Simulation summary

Zn2SnO4 (P4122) with Ti on 3.12% of the Zn sites (7.7×10²⁰ cm⁻³), periodic array of neutral dopants, site beside 6 O, at the undoped r2SCAN lattice, site symmetry 2 by r²SCAN (remark: not checked against measurements) → average bond length around Ti 2.063 Å, minimum nearest-neighbour distance of Ti 2.020 Å, longest Ti nearest-neighbor bond length 2.144 Å, distance of Ti from the ideal lattice position 0.03 Å, total magnetic moment per dopant 0.96 μ_B, mean NN distance dNN of the replaced atom (undoped host) 2.123 Å
heavily titanium-doped silicon (Fd-3m, 3.12% of sites substituted, 1.5×10²¹ cm⁻³), r2SCAN cell size and shape kept as before doping, periodically spaced neutral dopants, local point group -43m by r²SCAN (remark: not checked against measurements) → average bond length around Ti 2.499 Å, distance of Ti from the ideal lattice position 0.00 Å, mean NN distance dNN of the replaced atom (undoped host) 2.357 Å